formula & symmetry & system & functional & remark & binding energy of interstitial C to the vacancy (positive if they attract, without zero-point energy) [eV] & binding energy of interstitial C to the vacancy (positive if they attract, with zero-point energy from r2SCAN) [eV] \\
\hline
RhSi & Pnma & C trapped at a vacancy of Si, C next to 5 Rh & PBEsol on rescaled r2SCAN geometries & not checked against measurements & 2.32 & 2.37 \\